Computed values

formula	symmetry	case	theory	result
Ca2Pd12Ge7	P-6	-	r²SCAN	enthalpy of formation -0.65 eV atom⁻¹
Mg2NbN3	P21/c	(131) face	r²SCAN	surface energy 1.23 J/m2
ZrCl4 (zirconium(IV) chloride)	Pca21	-	HSE06	calculated lowest direct bandgap 4.85 eV; calculated Eg (with SOC) 4.84 eV
PrScGe	I4/mmm	-	r²SCAN	compression modulus 69 GPa
Sc2PdAl	Fm-3m	(331) face	r²SCAN	WF 3.62 eV
tetragonal Ba2CoSi2O7	-	-	HSE06	calculated band-gap energy 4.65 eV
TiNi6Ge	Fm-3m	(110) face, no spin	r²SCAN	WF 4.22 eV
EuLu2O4	Pnma	-	r²SCAN	particle elongation (Gibbs–Wulff construction) 1.094; equilibrium crystal shape (ECS) flatness 1.07; relative area of the most exposed facet family in the Wulff construction 27 %; average surface energy γ_avg of the Wulff particle 1.25 J/m2; E_f of a 5 nm nanoparticle -3.483 eV atom⁻¹
CdIn4Bi4S	R3m	(10-11) face	r²SCAN+rVV10	surface energy 0.47 J/m2
Ba15YbHf16O48	Cm	-	r²SCAN0	calculated band-gap energy 3.56 eV
Zn2GeSe4	I-42m	-	G0W0 from r²SCAN (with r²SCAN's spin-orbit coupling added)	calculated minimum direct band gap (G0W0+SOC) 2.76 eV; smallest vertical gap minus band gap by single-shot GW including spin-orbit effects 0.00 eV
Ti2V4O9	P-3c1	-	r²SCAN+U	ρ 4.77 g/cm3; formation energy with respect to competing phases -10 meV atom⁻¹